Computed values

* IrKCl<sub>6</sub> (F-43m), 193Ir Mössbauer spectroscopy: r2SCAN+rVV10 isomer shift against Ir metal (Ir) -0.34 mm/s, quadrupole splitting (Ir) 0.00 mm/s